(100)-oriented In2Ag3Ca2 surface (C2/m), 15.3 Å film / DFT-PBEsol / work function: 3.4 eV
Sn5Ge11 (P-4m2), neutral tin vacancy (site 2 of 3), 32-atom cell, Sn-rich / hybrid DFT (HSE06) (remark: doubtful: it includes the strain energy of another functional's geometry) / formation energy: 3.0 eV
CoRuMnSi (F-43m) / DFT-PBEsol / volume: 12 Å³/atom
Sc2Sb (P4/nmm), (101) surface, 3.7 Å film / hybrid DFT (HSE06) (remark: doubtful: it includes the strain energy of another functional's geometry) / surface energy: 1.5 J/m2
vacancy-ordered double perovskite rubidium hexabromotitanate(IV), antimony substituting for titanium, 1 in 4 / DFT (r2SCAN) / substitution energy: 4.1 eV
CsZn2BO3Cl2 (R32) / DFT (r2SCAN) / formation energy: -2.1 eV/atom
GaIn2Se2S (P3m1), bromine substituting for selenium (site 2 of 4), 1 in 16 / DSH (remark: doubtful) / computed widest gap near the Fermi level: 0.589 eV / net spin moment of the cell: 0.500 μB / largest spin moment on one atom: 0.031 μB
Mn7Fe9 (Pm-3m), Zn substituting for Mn (site 3 of 3), 1 in 14 / DFT (r2SCAN) (remark: doubtful) / net spin moment of the cell: 62.86 μB
NbTa2HfN4 (P3m1) / PET-OMat-S (machine-learned potential) / formation energy: -1.3 eV/atom
Zr3MgN (Pmmm), sulfur substituting for nitrogen, 1 in 6 / DFT (r2SCAN) / lattice constant a: 3.368 Å / lattice constant b: 4.509 Å / lattice constant c: 6.488 Å / mean distance from the doped site to its 6 nearest neighbours: 2.433 Å / change in volume per atom: 3.020 %
ZrAg3KSe4 (P-43m) / r2SCAN+D3(BJ)-ATM / computed widest gap near the Fermi level: 1.554 eV / computed gap between filled and empty levels: 1.554 eV
Hf4ZnN3 (P63/mmc), Mg substituting for Zn, 1 in 6 / r2SCAN+rVV10 / density of states within about 0.4 eV of the Fermi level: 0.322 states/eV per atom
CuScOS (P4/nmm) / DFT (r2SCAN) / volume: 14 Å³/atom
TiPd3La2Ge4 (P-4m2), neutral palladium on the germanium site (site 1 of 3), 30-atom cell, from the pure elements / DFT (r2SCAN) / formation energy: 0.4 eV
(110)-oriented Al2RhFe surface (P4/mmm), 8.2 Å film / PBEsol+DMFT / largest lasting moment of a d shell in the paramagnet: 1.823 μB / largest instantaneous moment of a d shell: 2.286 μB / mass enhancement of the quasiparticles: 3.481
Al5Ga3P2As6 (R3m), indium substituting for aluminum (site 4 of 5), 1 in 15 / DFT (r2SCAN) / substitution energy: 0.7 eV
Cs2PdHgCl6 (I4/mmm), (100) surface, 3.7 Å film / HSE03 / electron affinity: 3.6 eV
Cs2NaTiBr6 (Fm-3m), (110) surface, 15.4 Å film / hybrid DFT (HSE06) / computed band gap: 2.2 eV
ScAlN2 (C2/m), Sn substituting for Al (site 3 of 3), 1 in 8 / DFT (r2SCAN) / lattice constant a: 13.36 Å / lattice constant b: 3.061 Å / lattice constant c: 10.18 Å / mean distance from the doped site to its 6 nearest neighbours: 2.180 Å / change in volume per atom: 2.418 %
Zn4ZrHf (F-43m), gallium substituting for zinc, 1 in 16 / OFR2 (remark: doubtful: it includes the strain energy of another functional's geometry) / substitution energy: -0.5 eV
MnFe4Co (P3m1), neutral Mn-on-Fe antisite (next to 3 Co, 6 Fe and 3 Mn), 54-atom cell, from the pure elements / PET-OMat-S (machine-learned potential) / formation energy: -0.1 eV
Ni5Co (P-6m2) / hybrid DFT (HSE06) (remark: doubtful: it includes the strain energy of another functional's geometry) / formation energy: 0.0 eV/atom
CdZrF6 (Fm-3m), (001) surface, 12.7 Å film / GAM / electron affinity: 4.0 eV
Zr4CN3 (P4/mmm), (110) surface, 9.2 Å film / hybrid DFT (HSE06) / density of states within about 0.2 eV of the Fermi level: 0.213 states/eV per atom